Compound  Case  Functional  Remark  Ionic polarization P_ion (nominal charges) [μC cm⁻²]
perovskite (KTaO3)_8 containing 2 substitutional Nb at Ta positions  one fully relaxed SQS supercell, Cm symmetry, apc ≤ bpc ≤ cpc  PBEsol  not checked against measurements; functionals disagree on how polar it is; the cell is polar, so this may be a frozen ferroelectric's response; the soft mode is very sensitive to the pseudopotentials; includes local shifts around the defects  8.9
perovskite CaTiO3 supercell of 8 formula units with 2 Ti replaced by Er and 1 O removed  stress-free P1 cell, most stable ordering found, pseudocubic frame with a ≤ b ≤ c  LDA  not checked against measurements; the cell is polar, so this may be a frozen ferroelectric's response; includes local shifts around the defects  19.2
(Na, Nb) co-substituted perovskite CaTiO3 (4 Na on Ca sites and 4 Nb on Ti sites per 8 formula units)  one SQS realization, zero-stress geometry, s.g. P1, a ≤ b ≤ c in pseudocubic notation  PBEsol  not checked against measurements; the perovskite cell's tilts and polarity may come from its cation order; the cell is polar, so this may be a frozen ferroelectric's response; includes local shifts around the defects  13.1
rutile TiO2 with 1 Gd for Ti and 1 interstitial H in 16 formula units  lowest arrangement found, stress-free, space group P1, the ideal rutile cell's axes a ≤ b  PBEsol  not checked against measurements; the rutile cell can't hold a distortion that may lower it; the cell is polar, so this may be a frozen ferroelectric's response; undoped rutile TiO2 comes out much too soft; includes local shifts around the defects  11.2